First-principles data

| Crystal | Method | Remark | Result |
|---|---|---|---|
| amorphous In62Si19Zn19 oxide | r2SCAN with HSE06's shift | a learned potential made the glass | refractive index at 633 nm 1.979 |
| Fe–Ni–P glass (73 at.% Fe, 14 at.% Ni and 13 at.% P) | DFT (r2SCAN) | a learned potential made the glass; this method failed its lab check | vibrational thermal conductivity at 300 K 0.91 W/(m K) |